First-principles data

## MgAl2GeO6 in R3
rigid-ion Morse (force field) results
single-crystal elastic constant C44: 89.20 GPa
νH: 0.293
aggregate compressional wave velocity VP: 9.127 km s⁻¹
transverse acoustic velocity vT in polycrystalline form: 4.940 km s⁻¹
Debye temperature ΘD from the average sound velocity: 786.6 K

## CdScSe2 in R-3m
PBEsol results
lowest optical phonon frequency at Γ (imaginary shown as negative): 65.38 cm-1

## MoCuAl in P4/nmm
PBEsol results
room-temperature resistivity: 24.3 μΩ·cm

## AuV in Pmma, no. 51
LDA results
DOS within ~0.2 eV of EF: 1.060 states/eV per atom
mean Fermi velocity ⟨vF⟩: 2.523 10⁵ m/s